| Compound | Case | Theory | Remark | Lower limit of log10 r_uptake(W(110)) − log10 r_uptake(HfO2) at 350 °C | Upper limit of log10 of the uptake rate on W(110) over that on HfO2 at 350 °C |
|---|---|---|---|---|---|
| W(110) (clean) vs. a-HfO2 (6.7 OH nm⁻²) | initial uptake of tetrakis(dimethylamido)hafnium after the inhibitor iodoethane (100 Pa; a layer with a one-molecule gap in each cell wherever it stays), precursor at 10 Pa | transition-state theory on r²SCAN+rVV10 (no better than guessing on published processes) | this method missed its lab check on sticking probabilities; first steps on ideal surfaces, not a film's selectivity; one patch of a glass that a learned potential made; the limits are for a further step that takes 1 s or no time; this approach missed its lab check on selectivity; uptake on HfO2 may be too low; uptake on W(110) may be too high | -7.4 | -6.0 |